First-principles data

Compound  Space group  System  Method  Remark  Surface energy γ [J/m2]
MgSi2O5  Pbcn  (111) surface  r2SCAN  perhaps lowered by a distortion  1.12
PtGe3O8  P-421m  (100) surface  PBEsol  -  1.32
Ga₁₅V₄₇TiBC₁₆  P1  (101) face  r2SCAN  -  2.27
Cu₇Cs  P3̄m1  (0001) face  r2SCAN+rVV10  -  0.10
RbSiF₅  P2₁/c  (102̄) face  r2SCAN+rVV10  -  0.29
MgCuO₂  Cmme  (010) face  r2SCAN+U+rVV10  -  1.36
Sc2Co3Ga  P63/mmc  (10-12) surface  r2SCAN  -  1.99
VMnCo3Si  R3m  (02-21) surface  r2SCAN  -  2.37
CuLuCaS₃  Pnma  (101) face, another cut  r2SCAN  -  0.62
Al₄NiFe₃  Pmma  (100) face  r2SCAN  -  1.98
Sc₂Ba₃Te₂O₁₂  P4̄m2  (001) face  r2SCAN  may be polar  1.15
Be₃Cu  P4̄m2  (210) face  r2SCAN  -  2.47
GaCuAgBS₄  I4̄  (100) face  r2SCAN+rVV10  -  0.98
InGa3Sb4  Pmn21  (010) surface  r2SCAN  -  0.44
Th₂Zn₆Lu₂O₆S₇  P4̄m2  (101) face  r2SCAN  -  0.82
Y₃CTe  Pm3̄m  (110) face  r2SCAN+rVV10  perhaps lowered by a distortion  0.95
V₂Cd₂O₇  I4₁md  (112) face  r2SCAN+U  may be polar  0.88
CuCa₃AsSe₂  P6₃/mmc  (101̄2) face  r2SCAN+rVV10  -  1.04
Cu₂KH₃P₂O₈F₂  C2/m  (001) face  r2SCAN  -  0.30
SnSe₂  C2/m  (001) face  r2SCAN+rVV10  -  0.17
MoB  Pnma  (101) face  r2SCAN  -  3.03
MoTaSn₁₆Zr₆O₄₈  P3̄1m  (112̄0) face  r2SCAN  may be polar  1.37
Ba₃KSbTe₂  Cc  (111̄) face  r2SCAN+rVV10  may be polar  0.59
Ti₄LiK₂Si₈O₂₄  P1̄  (001) face  r2SCAN  -  0.22
Be₄PoTe₃  P4̄3m  (331) face  r2SCAN+rVV10  -  0.69
AlNiO₂  C2/m  (111) face  r2SCAN  -  1.10
Bi₂Ge₂O₇  Fd3̄m  (311) face  r2SCAN  perhaps lowered by a distortion  0.85
W₂Cs₃Si₂N₈  Pmm2  (100) face  r2SCAN  -  0.95
Pd₆ThCaB  R3m  (112̄0) face  r2SCAN  -  1.39
Rh₂Y  P6₃/mmc  (112̄2) face  r2SCAN  -  1.85
MnMgO₃  C2/m  (100) face  r2SCAN  -  0.93
CaHfO3  P42mc  (100) surface  r2SCAN  -  1.30